trigonal Ga3Hf3Ta2 (P-31m, no. 162), neutral point defect V_Hf, 48-atom cell by r2SCAN → average outward displacement of the defect's nearest neighbors -0.013 Å, max. displacement of host atoms 0.136 Å